Q: What does r²SCAN give for B20 RuGe [P213] (+0.75% uniaxial strain along [001])?
A: The energy relative to the unstrained cell is 0.334 meV/atom and the uniaxial stress, positive in tension is 1.072 GPa.

Task: estimate the PET-OMat-S+D3(BJ) (machine-learned potential) result for In5SnSb2AsTe [No. 1] (+3% biaxial (001) strain at constant perpendicular cell length).
Answer: energy relative to the unstrained cell 15.98 meV/atom and mean in-plane stress, positive in tension 2.370 GPa

Task: estimate the PET-OMat-S (machine-learned potential) result for HfTi4N5 [No. 71] (uniaxially strained by +0.5% along [010]).
Answer: energy relative to the unstrained cell 0.335 meV/atom and uniaxial stress, positive in tension 2.164 GPa

Task: estimate the PET-OMat-S (machine-learned potential) result for La2Pd3Au4 [No. 69] (ε_biax = -2% in the (100) plane).
Answer: energy relative to the unstrained cell 11.08 meV/atom and mean in-plane stress, positive in tension -4.496 GPa

Q: What does MACE-MPA-0 (machine-learned potential) give for LuFeGe2 [No. 63] (ε_biax = -4.5% in the (001) plane)?
A: The energy relative to the unstrained cell is 9.354 meV/atom and the mean in-plane stress, positive in tension is -2.457 GPa.

Task: estimate the SevenNet-l3i5 (machine-learned potential) result for SrLaZn2Si2 [No. 164] (ε_biax = +2.25% in the (0001) plane).
Answer: energy relative to the unstrained cell 8.068 meV/atom and mean in-plane stress, positive in tension 2.354 GPa

Q: What does r²SCAN give for RbVBr6 [No. 216] (uniaxially strained by +1.5% along [001])?
A: The energy relative to the unstrained cell is 0.110 meV/atom and the uniaxial stress, positive in tension is 0.076 GPa.

Task: estimate the PET-OMAD-S (machine-learned potential) result for PbCdSe2 [No. 186] (uniaxially strained by -4.5% along [11-20]).
Answer: energy relative to the unstrained cell 5.920 meV/atom and uniaxial stress, positive in tension -1.467 GPa

Task: estimate the MEAM (force field) result for Co3Ni [No. 166] (ε_biax = +1.5% in the (0001) plane).
Answer: energy relative to the unstrained cell 5.382 meV/atom and mean in-plane stress, positive in tension 5.078 GPa

Q: What does GGA-PBEsol give for wurtzite InAs ([0001]–[1-100] shear strain: +4.5%)?
A: The energy relative to the unstrained cell is 3.667 meV/atom and the shear stress is 0.935 GPa.

Q: What does SevenNet-l3i5 (machine-learned potential) give for BaLaCuS2Se [Cmcm] (+1.5% biaxial strain in the (100) plane)?
A: The energy relative to the unstrained cell is 2.937 meV/atom and the mean in-plane stress, positive in tension is 1.136 GPa.

Q: What does PET-OMat-S (machine-learned potential) give for Mn2N [No. 58] (ε_biax = +1% in the (001) plane)?
A: The energy relative to the unstrained cell is 1.940 meV/atom and the mean in-plane stress, positive in tension is 3.036 GPa.

Q: What does MACE-MPA-0 (machine-learned potential) give for Ba4MgAgSn4 [No. 8] ([100]–[010] shear strain: +4.5%)?
A: The energy relative to the unstrained cell is 3.564 meV/atom and the shear stress is 0.717 GPa.

Task: estimate the GGA-PBEsol result for Mg2TiSiN4 [Pmn21] (+1.5% biaxial strain in the (001) plane, other dimensions held).
Answer: energy relative to the unstrained cell 5.941 meV/atom and mean in-plane stress, positive in tension 5.565 GPa

Q: What does GGA-PBEsol give for CdZnSSe [No. 186] (ε_biax = +1% in the (10-10) plane)?
A: The energy relative to the unstrained cell is 1.307 meV/atom and the mean in-plane stress, positive in tension is 0.978 GPa.

Q: What does PET-MAD-S 1.6 (machine-learned potential) give for In2CO [No. 166] (ε_biax = -0.8% in the (0001) plane)?
A: The energy relative to the unstrained cell is 1.609 meV/atom and the mean in-plane stress, positive in tension is -2.157 GPa.

Q: What does PET-MAD-S 1.6+D3(BJ) (machine-learned potential) give for C4H10N2O4 [No. 56] (ε_biax = +1% in the (010) plane)?
A: The energy relative to the unstrained cell is 0.127 meV/atom and the mean in-plane stress, positive in tension is 0.245 GPa.

Q: What does MACE-MPA-0+D3(BJ) (machine-learned potential) give for HfZrVS6 [No. 156] ([11-20]–[1-100] shear strain: +6.75%)?
A: The energy relative to the unstrained cell is 13.76 meV/atom and the shear stress is 3.509 GPa.

Q: What does PET-MAD-S 1.6 (machine-learned potential) give for Ir7Sn [No. 225] (under uniaxial strain of +2.4% in the [110] direction, other dimensions fixed)?
A: The energy relative to the unstrained cell is 12.38 meV/atom and the uniaxial stress, positive in tension is 10.71 GPa.

Q: What does MACE-MPA-0 (machine-learned potential) give for L12 TiPd3 [Pm-3m] (-3.6% uniaxial strain along [111], other dimensions held)?
A: The energy relative to the unstrained cell is 23.62 meV/atom and the uniaxial stress, positive in tension is -14.61 GPa.

Task: estimate the PET-OMat-S (machine-learned potential) result for C15 Au2Pb (ε_biax = -1.5% in the (001) plane).
Answer: energy relative to the unstrained cell 0.789 meV/atom and mean in-plane stress, positive in tension -0.411 GPa

Q: What does EAM (force field) give for L12 PdCu3 [Pm-3m] (+1.5% uniaxial strain along [110])?
A: The energy relative to the unstrained cell is 0.614 meV/atom and the uniaxial stress, positive in tension is 0.958 GPa.

Task: estimate the GGA-PBEsol result for AgCo4 [No. 87] (ε_biax = +1.5% in the (001) plane).
Answer: energy relative to the unstrained cell 2.851 meV/atom and mean in-plane stress, positive in tension 2.489 GPa

Q: What does r²SCAN+D3(BJ) give for Cu4HfZrSe6 [Pm] (-0.8% uniaxial strain along [010])?
A: The energy relative to the unstrained cell is 0.552 meV/atom and the uniaxial stress, positive in tension is -0.954 GPa.

Q: What does PET-OMat-S (machine-learned potential) give for high-pressure UO3 ([100]–[010] shear strain: +5.4%)?
A: The energy relative to the unstrained cell is 11.65 meV/atom and the shear stress is 4.830 GPa.

Task: estimate the GGA-PBEsol result for Rb2LiAuH6 [I4/mmm] (-0.5% uniaxial strain along [100]).
Answer: energy relative to the unstrained cell 0.060 meV/atom and uniaxial stress, positive in tension -0.146 GPa

Q: What does non-SCC DFTB (tight binding) give for coesite (SiO2) [C2/c] (-1% biaxial strain in the (100) plane)?
A: The energy relative to the unstrained cell is 1.217 meV/atom and the mean in-plane stress, positive in tension is -1.737 GPa.

Q: What does MACE-MPA-0 (machine-learned potential) give for Hf11Ru [No. 71] (ε_biax = -1.2% in the (010) plane)?
A: The energy relative to the unstrained cell is 1.953 meV/atom and the mean in-plane stress, positive in tension is -1.190 GPa.

Q: What does Stillinger-Weber (force field) give for a two-dimensional structure of WMoS3Se (uniaxial strain ε_yy = -1%, y in-plane and ⊥ shortest lattice vector)?
A: The energy relative to the unstrained cell is 0.994 meV/atom and the uniaxial stress, positive in tension is -1.107 N/m.

Task: estimate the MACE-MPA-0 (machine-learned potential) result for AgCdGaTe2Se [No. 9] (ε_biax = -3% in the (100) plane).
Answer: energy relative to the unstrained cell 12.80 meV/atom and mean in-plane stress, positive in tension -2.188 GPa

Q: What does r²SCAN give for Ca2TeF2 [P-3m1] (-1.5% biaxial strain in the (11-20) plane)?
A: The energy relative to the unstrained cell is 3.125 meV/atom and the mean in-plane stress, positive in tension is -1.623 GPa.

Task: estimate the EAM (force field) result for AgCu3 [C2/m] (+1.2% biaxial strain in the (001) plane).
Answer: energy relative to the unstrained cell 1.733 meV/atom and mean in-plane stress, positive in tension 1.674 GPa